According to r²SCAN, a Cd–Te defect pair (Cd_Ga–Te_P) in GaP (net charge 0 e) (remark: such values missed their lab check, which had only other elements; one k-point can split like atoms by about 0.3 eV) has a mean initial-state P 2p binding energy shift of 3 atoms at 3.1 Å from the defect centre, relative to the pristine crystal of -0.42 eV, a mean initial-state Ga 2p binding energy shift of 3 atoms at 3.3 Å from the defect centre, relative to the pristine crystal of 0.22 eV, a mean initial-state Ga 2p binding energy shift of 2 atoms at 4.0 Å from the defect centre, relative to the pristine crystal of -0.09 eV, a mean initial-state Ga 2p binding energy shift of 3 atoms at 4.8 Å from the defect centre, relative to the pristine crystal of -0.14 eV and a mean initial-state P 2p binding energy shift of 3 atoms at 5.1 Å from the defect centre, relative to the pristine crystal of 0.11 eV.